DFT results

crystal	symmetry	case	experiment	functional	remark	EA [eV]
ordered YSc<sub>1.5</sub>Al<sub>0.5</sub>N<sub>3</sub>(010) surface	C2/m, No. 12	film thickness 14.6 Å	-	rVV10	-	2.74
α-Bi(11-20) surface	-	film thickness 6.9 Å	-	DFT (PBE)	-	4.26
Zn<sub>3</sub>STe<sub>2</sub>(100) surface	I-4m2, No. 119	film thickness 6.3 Å	-	DFT (PBE)	-	3.84
alpha-SnO	-	ultrathin sheet, layer count 2	SnO (P4/nmm): electron affinity 3.8 eV (printed film about 4 nm thick, UPS)	DFT (LDA)	-	3.77
YSc<sub>2</sub>In<sub>2</sub>N<sub>5</sub>(100) surface	C2/m, No. 12	film thickness 14.0 Å	-	HSEsol	-	5.09
ScTlS2	P63/mmc	(11-20) surface, 7.5 Å film	-	DFT (r2SCAN)	-	2.89
Mg<sub>3</sub>O<sub>2</sub>Se(11-20) surface	P-3m1, No. 164	film thickness 8.3 Å	-	DFT (PBE)	-	4.04
WSTe	R3m, No. 160	ultrathin sheet, layer count 2	-	r²SCAN+D3(BJ)-ATM	doubtful	5.77
GeBi<sub>2</sub>Te<sub>4</sub>	R3m, No. 160	ultrathin sheet, 1L nanosheet	-	r²SCAN+rVV10	doubtful	4.16
argutite (GeO<sub>2</sub>)	-	(001) surface, film thickness 5.8 Å	-	DFT (PBEsol)	-	5.93
InAlO<sub>3</sub>(11-20) surface	R3c, No. 161	film thickness 10.4 Å	-	PBE+D3	-	5.02
PbSnO2	P4/nmm	sheet, 2 layers	-	revPBE+D3(BJ)	-	3.51
InSb(110) surface	-	film thickness 13.8 Å	electron affinity 4.59 eV (single crystal, (110) face, photoelectric threshold minus gap)	optB88-vdW	-	4.07
Y<sub>2</sub>CH<sub>2</sub>(11-20) surface	P-3m1, No. 164	film thickness 7.3 Å	-	DFT (PBE)	-	2.26
monoclinic NaOH(110) surface	-	film thickness 9.4 Å	-	AM05	-	0.84
ordered Ga<sub>0.8</sub>Al<sub>0.2</sub>Sb(11-20) surface	R3m, No. 160	film thickness 6.6 Å	-	DFT (PBE)	-	4.53
TeO<sub>2</sub>	-	thin film exposing the (001) face, thickness ≈ 9 Å, Se substituted for the outermost Te	-	PW91	-	3.79
MoSeTe	P-3m1, No. 164	ultrathin sheet, layer count 2	-	DFT (LDA)	-	4.66
MgHfN<sub>2</sub>(110) surface	I-42d, No. 122	film thickness 8.6 Å	-	HSE06@PBE	-	2.34
SiH	P-3m1	sheet, 1 layer	-	DFT (LDA)	-	3.16
orthorhombic PdS<sub>2</sub>	Pbca, No. 61	ultrathin sheet, 1L nanosheet	-	optB88-vdW	-	4.64
TaVO5	Pmn21	(100) surface, 7.5 Å film	-	DFT (PBE)	-	4.83
CdZn3O4	P3m1	(11-20) surface, 8.2 Å film	-	DFT (PBEsol)	-	4.94
Cs2HfS3	P21/m	(010) surface, 7.7 Å film	-	DFT (PBEsol)	-	1.86
BiSb3Te6	-	sheet	-	DFT (PBEsol)	-	4.34
MoS2	-	sheet	-	DFT (LDA)	-	4.28
HfS<sub>3</sub>	P2<sub>1</sub>/m, No. 11	ultrathin sheet, 1L nanosheet	-	vdW-DF2	-	5.05
α-cristobalite SiO<sub>2</sub>(001) surface	P4<sub>1</sub>2<sub>1</sub>2, No. 92	film thickness 5.3 Å	SiO2 (amorphous): electron affinity 0.9 eV (300 K, approximate)	DFT (LDA)	-	4.65
ferroelectric NaNO<sub>2</sub>(100) surface	-	film thickness 8.9 Å	-	DFT (r2SCAN)	-	3.10
InAlN2	P3m1	(11-20) surface, 8.3 Å film	-	HSE06@PBE	-	4.18
ordered ZnS<sub>0.5</sub>Se<sub>0.5</sub>(010) surface	Pmc2<sub>1</sub>, No. 26	film thickness 20.2 Å	-	PBE+D3(BJ)	-	3.94
α-PbO	-	ultrathin sheet, 1L nanosheet	-	DFT (PBEsol)	-	2.00